| crystal | symmetry | system | method | remark | result |
|---|---|---|---|---|---|
| IGZO (InGaZnO4) | P2/m | defect pair of lithium incorporated on the zinc sublattice and lithium incorporated on the zinc sublattice, no cation disorder, net spin moment per supercell 1 μB in charge state -1 and 0 μB in charge state -2 | r²SCAN | the pair isn't bound at some charges; the carrier changes its orbital on the way; from an extrapolated curve; such barriers missed their lab check, and real ones can be far lower | ΔEb for e⁻ capture (Marcus), initial charge state -1 0.01 eV; classical hole capture barrier at charge -2 from the configuration coordinate diagram 0.13 eV; activation barrier for capture of a hole at charge -2, Marcus model 0.14 eV |
| α-Al2O3 | R-3c | Os on Al's site, charge +2, spin 3/2, about C3 symmetry, nucleus: Al with 6 O at 1.84 to 1.96 Å, 3.33 Å from the atom with the most spin, mean of 3 alike | DD-PBE0 on HSE06 geometries | the isotropic part lacks core polarization | isotropic hyperfine parameter a for ²⁷Al 3.24 MHz; ²⁷Al anisotropic hyperfine constant b (A∥ = a + 2b) 0.84 MHz |
| zinc telluride (ZnTe) | F-43m | iron incorporated on the zinc sublattice, M_tot = 4 μ_B at q = 0, M_tot = 3 μ_B at q = -1 | r²SCAN | such barriers missed their lab check, and real ones can be far lower | classical electron trapping barrier from configuration-coordinate potential energy curves, defect charge 0 before capture 0.28 eV; ΔEb for e⁻ capture (Marcus), initial charge state 0 0.27 eV |
| Mg/Sn co-doped rocksalt AlN with 25% Mg and 25% Sn on the cation sites | - | relaxed lattice parameters and positions (zero stress), one Al24Mg12Sn12N48 SQS, no configurational averaging | r2SCAN+rVV10 | - | effective coordination number around N 5.7; d_mean(N), bond length 2.115 angstrom |
| bond-breaking step that turns adsorbed SiClI3 into adsorbed SiClI2 plus iodine adatom on Co/Si-terminated CoSi2(110) | - | - | RPBE//rev-vdW-DF2 | not checked against measurements | ΔrE for separately adsorbed species -1.30 eV |
| CuCl (110) surface | - | reaction Cu(DME)* + Cl* → Cu vacancy + CuCl(DME)(g) (DME = 1,2-dimethoxyethane) at a top Cu atom (originally bonded to 3 Cl), periodic surface cell, 1.60 nm² in area | RPBE//r2SCAN+rVV10 | not checked against measurements; the whole slab distorted, so it may not be the real surface | E_des of the etch product -0.07 eV |
| clean NiSi(010) slab (Miller indices referred to the Pnma cell with b shortest) | - | Cl atom (bonded to P) of intact adsorbed PCl3, surface concentration Γ = 0.89 nm⁻² | r2SCAN on r2SCAN+rVV10 geometries | the thin slab distorts; the surface is metastable, as it has a lower form; at best metastable, as a reacted form is lower | net Bader charge of the chlorine atom in the ground state -0.49 e; atoms-in-molecules (AIM) charge on Cl with the core vacancy present and its charge counted 0.04 e; extra electrons in the adsorbate's Bader volumes with the core hole relative to the ground state (overestimate of charge transfer) 0.77 |
| reaction 2 Co(iPr-amd)2(g) + SiCl4(g) → Co2Si(s) + 4 CH3CH(CH3)NC(CH3)NC(CH3)CH3(g) + 4 HCl(g) | - | iPr-amd: N,N'-diisopropylacetamidinate | rev-vdW-DF2 | this method missed its lab check, putting depositions too far uphill | electronic energy change of the reaction, ΔE 2.66 eV; Gibbs free energy of reaction at 200 °C and 1 bar partial pressure of each gas -2.10 eV; Gibbs free energy of reaction at 300 °C and 1 bar partial pressure of each gas -2.96 eV; Gibbs free energy of reaction at 400 °C and 1 bar partial pressure of each gas -3.82 eV |